Crystal  Case  Theory  Remark  r<sub>min</sub>(Cr–O) measured from the solute [Å]  r<sub>min</sub>(Cr–Cu) measured from the solute [Å]  QTAIM charge of the Cr solute [e]  Local magnetic moment of the Cr solute from Hirshfeld analysis [Bohr magnetons]  Voronoi volume V<sub>V</sub> of solute Cr [Å^3]
Cr at the Cu(111)/α-Al<sub>2</sub>O<sub>3</sub>(0001) coincidence interface with Al-terminated α-Al<sub>2</sub>O<sub>3</sub>  most stable site, solute coverage 1 atom per 0.72 nm², 13:4 coincidence cell, 13.9° rotation, Al<sub>2</sub>O<sub>3</sub> strained -4.2% and -4.2%  DFT (r2SCAN)  an idealized interface, with no sites tried inside the Al2O3  1.95  2.35  1.22  3.02  11.6